DFT results

AlInGa6As8 (space group Pm) | HSE03 (remark: doubtful: it includes the strain energy of another functional's geometry) | energy of mixing from InGa3As4 and AlGa3As4 in the R3m structure -1.629 meV/atom